DFT-HSE06 gives Si on Al's site next to Si on Al's site in α-Al2O3 (R-3c) (charge +1, spin 1/2, about C1 symmetry, nucleus: O with 3 Al at 1.81 to 1.91 Å, 2.29 Å from the atom with the most spin) (remark: this charge is never the stable one) a principal component of A(¹⁷O) with the smallest absolute value of -91.2 MHz, a ¹⁷O A-tensor eigenvalue of intermediate magnitude of -91.3 MHz, a largest-magnitude principal value of the ¹⁷O hyperfine tensor of -131 MHz and a core-polarisation term of the isotropic ¹⁷O HFCC of 9.11 MHz.
DFT-HSE06 predicts that Ga on Si's site next to Ge on Si's site in α-quartz SiO2 (P3221) (charge 0, spin 1/2, about C1 symmetry, nucleus: O with 1 Ge at 1.81 Å and 1 Ga at 2.01 Å, with the most spin) (remark: HSE06, which gave the structure, may spread the hole too far) has a principal component of A(¹⁷O) with the smallest absolute value of 83.1 MHz, a ¹⁷O A-tensor eigenvalue of intermediate magnitude of 85.5 MHz, a largest-magnitude principal value of the ¹⁷O hyperfine tensor of -312 MHz and a core-polarisation term of the isotropic ¹⁷O HFCC of 112 MHz.
DFT-HSE06 predicts that the complex formed by lanthanum replacing hafnium and fluorine replacing oxygen in zircon-type HfSiO4 (charge -1, spin 1/2, about Cs symmetry, nucleus: O with 1 Si at 1.65 Å and 2 Hf at 2.08 to 2.27 Å, 1.65 Å from the atom with the most spin, mean of 2 alike) (remark: this charge is never the stable one) has a principal component of A(¹⁷O) with the smallest absolute value of -48.8 MHz, a ¹⁷O A-tensor eigenvalue of intermediate magnitude of -49.2 MHz, a largest-magnitude principal value of the ¹⁷O hyperfine tensor of -73.9 MHz and a core-polarisation term of the isotropic ¹⁷O HFCC of 5.66 MHz.
DFT-HSE06 predicts that the complex formed by the oxygen self-interstitial and hafnium replacing zirconium in monoclinic ZrO2 (#14) (charge +1, spin 1/2, about C1 symmetry, nucleus: O with 1 Hf at 2.05 Å, 2 Zr at 2.09 to 2.15 Å and 1 O at 2.32 Å, 2.32 Å from the atom with the most spin) (remark: this charge is never the stable one) has a principal component of A(¹⁷O) with the smallest absolute value of -4.51 MHz, a ¹⁷O A-tensor eigenvalue of intermediate magnitude of -4.90 MHz, a largest-magnitude principal value of the ¹⁷O hyperfine tensor of -52.8 MHz and a core-polarisation term of the isotropic ¹⁷O HFCC of 13.5 MHz.